Computed values

[r²SCAN on HSE06 geometries] AlN (aluminum nitride), Sc dopant on an Al site paired with a Li dopant on an Al site, charge +1, spin 3/2, about Cs symmetry, nucleus: Li with 4 N at 1.99 to 2.11 Å, part of the defect, 2.11 Å from the atom with the most spin: isotropic ⁷Li hyperfine coupling a = -4.89 MHz, axial ⁷Li hyperfine coupling b (A∥ = a + 2b) = -1.07 MHz, quadrupole coupling eQVzz/h of ⁷Li = 0.10 MHz, net spin on the atom (in its Voronoi cell) = 0.110 electrons
[HSE06] baddeleyite-type hafnium oxide, interstitial Li paired with a C dopant on an O site, charge 0, spin 1/2, on the O site with 4 Hf at a mean 2.20 Å, about C1 symmetry, nucleus: Li with 4 O at 1.83 to 2.16 Å, 1 C at 2.09 Å and 2 Hf at 2.44 to 2.55 Å, part of the defect, 2.09 Å from the atom with the most spin: isotropic ⁷Li hyperfine coupling a = -3.97 MHz, axial ⁷Li hyperfine coupling b (A∥ = a + 2b) = 1.73 MHz, quadrupole coupling eQVzz/h of ⁷Li = 0.16 MHz, net spin on the atom (in its Voronoi cell) = -0.001 electrons, net s spin on the atom (in its PAW sphere) = -0.001 electrons, net p spin on the atom (in its PAW sphere) = -0.001 electrons
[DD-PBE0 on HSE06 geometries] InGaZnO4 (IGZO) (#10), Li dopant on a Zn site paired with a Hf dopant on an In site, Ga and Zn ordered in rows, charge +1, spin 1/2, on the In site with 6 O at a mean 2.19 Å, about C1 symmetry, nucleus: Li with 5 O at 1.93 to 2.23 Å, part of the defect, 2.14 Å from the atom with the most spin: isotropic ⁷Li hyperfine coupling a = -2.16 MHz, axial ⁷Li hyperfine coupling b (A∥ = a + 2b) = 2.15 MHz, quadrupole coupling eQVzz/h of ⁷Li = -0.12 MHz, net spin on the atom (in its Voronoi cell) = -0.004 electrons